First-principles data

N replacing one Si atom near the interface of the HfO₂/Si(001) stack after H addition, 2.1 Å into the Si from interface 1, the upper (001) face of Si against HfO2 by HISS (remark: one site in one model; its depth differs with its charge; not checked against measurements) => binding energy (positive if bound) relative to a free H atom (charge +1 before and after) 2.59 eV, binding energy (positive if bound) relative to a free H atom (Fermi level at the VBM of Si) 3.61 eV
B4 ZnO, Mn_Zn defect, neutral, 5 unpaired electrons, averaged over directions by r²SCAN + T-matrix and Boltzmann transport (remark: this method missed its lab check; leaves out scattering by the defect's spin or reorientation) => threshold defect concentration (lowering the lattice thermal conductivity at 300 K by 10%) 2.3e+20 cm⁻³
hydrogen solute at the Σ9 (221)[11̄0] coincidence-site-lattice symmetric tilt boundary in bcc tungsten, most stable interstitial site, one solute atom per 0.90 nm² by r2SCAN (remark: this method missed its lab check) => segregation energy from an interstitial site in bulk W (negative if bound) -0.96 eV
ScF₃(100) (5-fold-coordinated site), reaction Sc(N2H4)2* + 3 F* → Sc vacancy + ScF3(N2H4)2(g) at a top Sc atom (originally bonded to 5 F), 1.62 nm² cell by r²SCAN+rVV10 (remark: not checked against measurements; a state may be metastable; includes a rearrangement of the surface; the vacancy's form may be peculiar to r2SCAN+rVV10) => desorption energy of the etch product 5.94 eV
ScCp2Cl adsorbed on Al/Sc-terminated Al3Sc(111) precovered with 6.9 Cl per nm², 2.03 nm² cell by RPBE//rev-vdW-DF2 (remark: the same calculation in rev-vdW-DF2 missed its lab check on clean surfaces; an adsorbed state may be short-lived) => adsorption energy (negative if bound) 0.07 eV, change in adsorption energy from the clean surface (positive if weaker) 0.23 eV
α-Al₂O₃ [R3̄c, No. 167], (Zn_Al + Hᵢ) complex, charge -1, spin 1/2, about C3 symmetry, nucleus: Zn with 1 H at 1.77 Å and 6 O at 1.99 to 2.15 Å, part of the defect, 1.77 Å from the atom with the most spin by HSE06 (remark: this charge is never the stable one; the isotropic part lacks core polarization) => isotropic ⁶⁷Zn hyperfine coupling a -10.5 MHz, axial ⁶⁷Zn hyperfine coupling b (A∥ = a + 2b) 6.45 MHz
I transfer from adsorbed TiI₄ to the surface, leaving adsorbed TiI₃, on Si-terminated C54-TiSi₂(111) already bearing 8.8 CH₃ per square nanometer, 1.36 nm² cell by rev-vdW-DF2 (remark: this method missed its lab check on clean surfaces' barriers; the surface itself rearranges; the layer rearranges into a higher form than its reference, and a lower one may exist; may include a further rebuilding of the surface; it binds differently on the clean surface; the clean surface's value is doubtful) => energy of the transition state less that on the clean surface, both relative to the gas 2.25 eV
monoclinic ZrO₂ [P2₁/c, No. 14], (Sr_Zr + V_O) complex, charge -2, on the O site with 3 Zr at 2.05 to 2.16 Å, atom: O with 2 Zr at 1.96 to 2.06 Å and 1 Sr at 2.30 Å, 2.3 Å from the defect by PBEsol ΔSCF on r²SCAN geometries (remark: such values missed their lab check) => core-level O 1s binding-energy shift (relative to the same site in the perfect crystal) -0.86 eV, core-level O 1s binding-energy shift (relative to the mean over O's sites in the perfect crystal) -1.08 eV
N dangling bond (back-bonded to two Si atoms) with added F near the Si₃N₄/Si(001) interface, 4.1 Å into the amorphous Si3N4 from interface 2 by HSE06 (remark: one site in one model; the site was built around H, so may be tight; a lower structure may be missing; not checked against measurements) => binding energy (positive if bound) relative to interstitial F 4.5 Å into the amorphous Si3N4 (Fermi level at the VBM of Si) -1.23 eV, binding energy (positive if bound) relative to interstitial F 4.5 Å into the amorphous Si3N4 (Fermi level at mid-gap of Si) -2.35 eV, binding energy (positive if bound) relative to interstitial F 4.5 Å into the amorphous Si3N4 (Fermi level at the CBM of Si) -3.48 eV
In-Ga-Zn oxide (amorphous, 1:1:4 metal atomic ratio), Zn atom (bonded to 4 O at 1.95 to 2.04 Å), defect-free, quenched sample 5 by LAK on r²SCAN geometries (remark: such values missed their lab check; a learned potential made the glass; the sign means little, as η is near 1) => quadrupole coupling C_Q of ⁶⁷Zn -18.1 MHz
Ga on Si's site near the interface of pseudomorphic Si0.75Ge0.25 on Si(001), 2.0 Å into the Si from interface 1, at a site bonded to 4 Si by r2SCAN (remark: one site in one model; shallow levels aren't counted) => stable charge across the gap of Si0.75Ge0.25 -1 e
Os [P6₃/mmc, No. 194], vacancy-assisted Na migration, on Os's site, paired with a vacancy of Os by RPBE on r²SCAN geometries (remark: the same calculation in r2SCAN missed its lab check on differences between solutes) => activation energy of diffusion with equilibrium vacancies 5.41 eV, activation energy of diffusion at a fixed vacancy concentration 2.34 eV
water attack on cluster-modeled AlN (Al(NH₂)₂(NH₃)-NHAl(NH₂)₂(NH₃)) with Al-N bond rupture in aqueous solution, 3 further explicit waters, in pure water, hydrolysis by ωB97M-V/SMD//B3LYP-D4 (remark: this method missed its lab check; the metal has fewer neighbors than in many solids, so may react far more easily than its film; the metal may hold too few waters; ωB97M-V's barriers on metals are below measured ones; forms with a further bridge, which can be much lower, were left out) => Gibbs energy barrier at 25 °C (largest rise from the reactants or any minimum reached first) 33.1 kJ/mol, log10 of the Eyring rate per bond in s⁻¹ (25 °C, in pure water) 7.0
Mg,Nb-codoped polar orthorhombic HfO₂ (Pca2₁) with 3.12% Mg and 6.25% Nb on the cation sites, stress-free, one quasi-random Hf29Nb2MgO64 cell, uniform polarization reversal with the polar and spacer layers swapping roles by r²SCAN+rVV10 => mean travel of the anions relative to the cations 0.566 Å, effective charge of an anion over its travel -1.97 e
rutile TiO₂, (Ga_Ti + V_O) complex, charge 0, spin 1/2, about C1 symmetry, nucleus: Ti with 6 O at 2.00 to 2.02 Å, with the most spin by r²SCAN on HSE06 geometries (remark: the defect's images may have set the spin's place) => net spin on the atom (in its Voronoi cell) 0.474 electrons
dissociation of adsorbed WOCl₄ into WOCl₃* and Cl* on Si-terminated WSi₂(112) (tetragonal phase) bearing 4.8 CH₃ per nm², 1.24 nm² cell by r²SCAN+rVV10//rev-vdW-DF2 (remark: the same calculation in rev-vdW-DF2 missed its lab check on clean surfaces' barriers; the surface itself rearranges; the layer rearranges into a higher form than its reference, and a lower one may exist; the clean surface was searched harder than the layer; DFT didn't follow the whole path; it binds differently on the clean surface; the clean surface's value is doubtful) => energy of the transition state less that on the clean surface, both relative to the gas 2.71 eV
reactant complex of the gas-phase reaction MoH2Cp2 + SiF(OH)(OSiH3)2 → MoH(OSiF(OSiH3)2)Cp2 + H2, singlet; second reactant: a molecular model of a silanol beside a fluoride; surface modeled: silica by PW6B95-D3(BJ)//ωB97X-D3(BJ) (remark: not checked against measurements) => enthalpy at 298 K relative to the separated reactants -49.4 kJ/mol
initially clean buckled-dimer Si(100)-p(2×2) with 13.5 F atoms added per nm², one impact of a neutral 35 eV Ar atom, incident along the normal, on a line that passes 0.72 Å from F 1.0 Å above the top and 1.81 Å from Si 0.2 Å below the top, slab at 0 K, at the moment of the greatest force on the projectile by r2SCAN (remark: not checked against measurements; one trajectory, not a mean) => potential energy (relative to the slab at rest and the projectile far away) 11.65 eV
BeTe [F4̄3m, No. 216], in tension along [111], other stresses relaxed by PBEsol => true tensile stress (at 15% tensile strain) 11.0 GPa, true tensile stress (at 16.2% tensile strain) 10.9 GPa, true tensile stress (at 17.5% tensile strain) 10.6 GPa
wurtzite GaN, Ru_Ga defect, charge -1, spin 2, about Cs symmetry, nucleus: Ga with 4 N at 1.95 Å, 5.22 Å from the atom with the most spin by r²SCAN on HSE06 geometries (remark: the ground state is unsure; the isotropic part lacks core polarization; in a test radical the isotropic part was over 25% off the all-electron value) => isotropic ⁶⁹Ga hyperfine coupling a 6.79 MHz, axial ⁶⁹Ga hyperfine coupling b (A∥ = a + 2b) 0.41 MHz
HBr adsorbed on AlN(101̄0) with one OH on each top Al and one H on each top N, coverage 1.08 per nm², intact by RPBE-D3//r²SCAN+rVV10 (remark: not checked against measurements; the surface is metastable, as it has a lower form; at best metastable, as a reacted form is lower in r2SCAN+rVV10) => adsorption energy (negative if bound) -0.24 eV
CH₃CHCHN(CH₃)CH₃ adsorbate on a Ni/Si-terminated NiSi(010) slab (bulk axes b < a < c) by detailed balance with unit sticking on rev-vdW-DF2 (remark: this method missed its lab check on binding energies) => log10 of the desorption rate constant in s⁻¹ (200 °C) -0.5, log10 of the desorption rate constant in s⁻¹ (300 °C) 3.0, log10 of the desorption rate constant in s⁻¹ (400 °C) 5.5
Si–Si oxidation by HO₂⁻(aq) in silicon modeled as the SiH₂(SiH₃)-SiH₃ cluster, 4 further explicit waters, etchant at 1 mol/L, an alternative to the lowest path found, multistep oxidation by r²SCAN-D4/SMD//B3LYP-D4 (remark: this method missed its lab check) => Gibbs energy barrier at 25 °C (largest rise from the reactants or any minimum reached first) 33.5 kJ/mol
a (111) superlattice of perovskite BaTiO3 and BaSnO3, 2 and 2 cation planes in turn, stress-free by HSE06 on r²SCAN+rVV10 geometries (remark: not checked against measurements) => energy relative to 0.5 perovskite BaTiO3 + 0.5 perovskite BaSnO3 26.8 meV per formula unit